Computed values

With r2SCAN, we obtain for the rubidium silver antimonide RbAg4Sb2 (space group R-3m) a bulk modulus K of 39 GPa.
With r2SCAN, we obtain for the lithium chromium selenide LiCrSe2 (space group Cmmm) a magnetization M of 0.75 μB/atom.
With r2SCAN, we obtain for rubidium acetylide (space group P-62m) a computed band-gap energy of 3.80 eV.
With r2SCAN, we obtain for the europium gallium oxide EuGaO3 (space group Pnma) a maximum local magnetic moment of 5.98 Bohr magnetons, a saturation magnetization of 1.24 T and a lowest energy among non-FM spin configurations, referenced to FM of 4 meV per magnetic atom.
With r2SCAN+rVV10, we obtain for the lithium iron chloride LiFeCl3 (space group Fddd) a computed minimum direct band gap of 0.83 eV.
With r2SCAN, we obtain for boron nitride (space group P6_3/mmc) a magnetization M of 0.00 μB/atom.
With PBE, we obtain for the cerium cobalt arsenide CeCo5As3 (space group Cmcm) a ΔHf of -0.45 eV atom⁻¹.
Calculations on PbYCl5 (space group C2/c) with r2SCAN+rVV10 yield a cell volume per atom of 23.8 Å³/atom.